crystal & symmetry & case & functional & result \\
\hline
GeAsTe$_{3}$ & P2$_{1}$/m, no. 11 & absolute temperature 300 K & r2SCAN+rVV10 & median heat-carrier speed in the most thermally conductive direction 1.2 km s⁻¹; τ$_{median}$ of heat carriers along the axis of largest κ 3.2 ps \\
CsCr$_{5}$Se$_{8}$ & C2/m, no. 12 & absolute temperature 600 K & r2SCAN meta-GGA & v$_{median}$ of heat carriers along the axis of smallest κ 1.4 km s⁻¹; median phonon lifetime (heat-carrying modes, minimum-κ direction) 10 ps \\
CsHoCoSe$_{3}$ & Cmcm, no. 63 & absolute temperature 600 K & r2SCAN+rVV10 & median heat-carrier speed in the most thermally conductive direction 1.3 km s⁻¹; τ$_{median}$ of heat carriers along the axis of largest κ 4.4 ps \\
Na$_{2}$NiO$_{2}$ & Cmc2$_{1}$, no. 36 & absolute temperature 300 K & r2SCAN+U & median heat-carrier speed in the most thermally conductive direction 4.0 km s⁻¹; τ$_{median}$ of heat carriers along the axis of largest κ 3.1 ps \\
Mn$_{2}$VSe$_{6}$ & C2/m, no. 12 & absolute temperature 300 K & r2SCAN+rVV10 & v$_{median}$ of heat carriers along the axis of smallest κ 1.5 km s⁻¹; median phonon lifetime (heat-carrying modes, minimum-κ direction) 28 ps \\
monoclinic Ba2 Ga1 P1 Sn1 & P2$_{1}$/m, No. 11 & absolute temperature 600 K & r2SCAN+rVV10 & v$_{median}$ of heat carriers along the axis of smallest κ 1.1 km s⁻¹; median phonon lifetime (heat-carrying modes, minimum-κ direction) 8.9 ps \\
BaGeSiS$_{4}$ & P2$_{1}$/m, no. 11 & absolute temperature 600 K & r2SCAN+rVV10 & v$_{median}$ of heat carriers along the axis of smallest κ 1.7 km s⁻¹; median phonon lifetime (heat-carrying modes, minimum-κ direction) 8.7 ps \\
Cs$_{4}$Mn$_{3}$Cl$_{10}$ & I4/mmm, no. 139 & absolute temperature 300 K & r2SCAN+U+rVV10 & v$_{median}$ of heat carriers along the axis of smallest κ 1.1 km s⁻¹; median phonon lifetime (heat-carrying modes, minimum-κ direction) 17 ps \\
BaAu$_{2}$SiSe$_{4}$ & I222, no. 23 & absolute temperature 600 K & r2SCAN+rVV10 & median heat-carrier speed in the most thermally conductive direction 1.0 km s⁻¹; τ$_{median}$ of heat carriers along the axis of largest κ 3.7 ps \\
montroydite (HgO) & Pnma & at 300 K & r2SCAN+rVV10 & v$_{median}$ of heat carriers along the axis of smallest κ 0.92 km s⁻¹; median phonon lifetime (heat-carrying modes, minimum-κ direction) 6.8 ps \\
Sr$_{2}$ZnZrS$_{5}$ & Cmc2$_{1}$, no. 36 & absolute temperature 300 K & r2SCAN meta-GGA & v$_{median}$ of heat carriers along the axis of smallest κ 2.1 km s⁻¹; median phonon lifetime (heat-carrying modes, minimum-κ direction) 16 ps \\
RbSmO$_{2}$ & R-3m, no. 166 & absolute temperature 300 K & r2SCAN meta-GGA & v$_{median}$ of heat carriers along the axis of smallest κ 1.6 km s⁻¹; median phonon lifetime (heat-carrying modes, minimum-κ direction) 11 ps \\